Calculated properties

Within r²SCAN+rVV10, a neutral Zn vacancy in ZnBe3Te4 (space group P3m1) is found to have a total magnetic moment change ΔM upon vacancy formation of 0.00 μ_B. tetragonal LaTaO4 (space group I4_1/amd) was studied in r²SCAN, where its electron self-trapping energy equals 0.59 eV, its depth of the electron polaron state below the conduction band minimum equals 2.03 eV and its depth of the self-trapped electron level on Ta equals 2.03 eV. Within LDA, hexagonal WNiP (space group P-62m) is found to have a crystallographic density D_x of 12.81 g/cm3, an energy relative to the most stable decomposition products of -3 meV atom⁻¹ and a total density of states (TDOS) at E_F of 0.75 per eV per atom. orthorhombic Bi2Al4O9 (space group Pbam) was studied in HSE06 with spin-orbit coupling, where its calculated E_g equals 3.92 eV. Within HSE06, triclinic OsNb8Mo3O32 (space group P1) is found to have a formation energy per atom of -2.32 eV per atom. orthorhombic HfNF (space group Pmmn) was studied in HSE06, where its calculated E_g equals 3.47 eV. hexagonal Sc4C2SbH2 (space group P6_3/mmc) was studied in r²SCAN, where its formation energy per atom equals -0.81 eV per atom. Within r²SCAN, rhombohedral CaSnN2 (space group R-3m) is found to have an incompressibility of 158 GPa. monoclinic Li2Ni2(SO4)3 (space group C2/c) was studied in r²SCAN+U, where its site magnetic moment (max.) equals 1.74 μ_B, its magnetization equals 0.00 T and its ferromagnetic stabilization energy relative to the lowest competing magnetic order equals -5 meV per magnetic atom. Within r²SCAN, tetragonal YPt2B2C (space group I4/mmm) is found to have a cell volume per atom of 12.8 Å3/atom. trigonal Zr10Ga4Sn3 (space group P31m) was studied in r²SCAN, where its magnetic moment per atom equals 0.00 μ_B/atom. Within r²SCAN+rVV10, the (001) monoclinic GeNb2Mo2S8 surface (space group P2_1/c) is found to have an electron affinity (semilocal DFT) of 3.89 eV and a semi-local DFT ionization potential (IP) of 4.76 eV. monoclinic Mg3HfTi5O3N6 (space group C2/m) was studied in r²SCAN, where its work function ϕ of the energetically favoured termination of the easiest-to-form crystal face equals 1.43 eV. orthorhombic Ba3Zn2(BO3)3F (space group Pnma) was studied in HSE06, where its calculated E_g^dir equals 5.27 eV, its calculated fundamental gap including spin–orbit effects equals 5.27 eV, its crystallographic density D_x equals 4.69 g/cm3 and its energy relative to the most stable decomposition products equals 12 meV atom⁻¹. Within r²SCAN+rVV10, trigonal GeSbAsO6 (space group P3) is found to have a cell volume per atom of 11.9 Å3/atom. the (100) orthorhombic LaNb7S16 surface (space group Pmma) was studied in r²SCAN+rVV10, where its surface energy equals 0.18 J/m^2. Within r²SCAN, LiMg2IrAg2 (space group P-3m1) is found to have a cell volume per atom of 15.8 Å3/atom. Within r²SCAN, Cr2Si (space group I4/mcm) is found to have a magnetic moment per atom of 0.00 μ_B/atom. orthorhombic YPd2Ga (space group Pnma) was studied in r²SCAN, where its crystallographic density D_x equals 8.46 g/cm3, its energy relative to the most stable decomposition products equals -16 meV atom⁻¹, its cohesive energy of the solid equals 4.71 eV per atom and its total density of states (TDOS) at E_F equals 0.57 per eV per atom. Within r²SCAN+rVV10, Sr2Sb (space group I4/mmm) is found to have a crystallographic density D_x of 4.43 g/cm3, an energy relative to the most stable decomposition products of 30 meV atom⁻¹, a cohesive energy of the solid of 3.29 eV per atom and a total density of states (TDOS) at E_F of 0.27 per eV per atom. tetragonal Ce15Cu2O32 (space group I4/mmm) was studied in r²SCAN+U (remark: the magnetic order is undecided), where its site magnetic moment (max.) equals 0.61 μ_B, its magnetization equals 0.00 T and its ferromagnetic stabilization energy relative to the lowest competing magnetic order equals 0.0 meV per magnetic atom. Within r²SCAN, UNi2Zn3 (space group Imm2) is found to have a cell volume per atom of 15.0 Å3/atom. Within r²SCAN, trigonal HfNbC (space group P3m1) is found to have a crystallographic density D_x of 10.40 g/cm3, an energy relative to the most stable decomposition products of 97 meV atom⁻¹, a cohesive energy of the solid of 7.44 eV per atom and a total density of states (TDOS) at E_F of 0.63 per eV per atom. Within r²SCAN, orthorhombic NbMo3B5 (space group Cmcm) is found to have a formation energy per atom of -0.60 eV per atom. Within r²SCAN, rhombohedral Ag3ReO6 (space group R-3) is found to have an incompressibility of 107 GPa. Within r²SCAN, CaPb2MgO6 (space group R3) is found to have a shear modulus of 59 GPa and a Young's modulus of elasticity of 153 GPa. Within r²SCAN, monoclinic HfGe (space group P2_1/m) is found to have a shear modulus of 70 GPa and a Young's modulus of elasticity of 179 GPa. trigonal Gd2YHO3ClF (space group P-3m1) was studied in r²SCAN+rVV10, where its shear modulus equals 35 GPa and its Young's modulus of elasticity equals 87 GPa. Within r²SCAN+rVV10, orthorhombic CsNaLiSb (space group Pmn2_1) is found to have a cell volume per atom of 34.8 Å3/atom. trigonal Re5CN (space group P-3m1) was studied in r²SCAN, where its shear modulus equals 245 GPa and its Young's modulus of elasticity equals 614 GPa. Within a learned potential, Reuss's bound at 300 K, on a structure that the potential relaxed and DFT didn't, cubic Y2Ni2O7 (space group Fd-3m) is found to have a bulk modulus in the Reuss approximation at 300 K computed with a machine-learned force field of 194.3 GPa. perovskite BaZrS3 was studied in r²SCAN+rVV10, where its crystallographic density D_x equals 4.34 g/cm3, its energy relative to the most stable decomposition products equals -32 meV atom⁻¹ and its cohesive energy of the solid equals 5.65 eV per atom.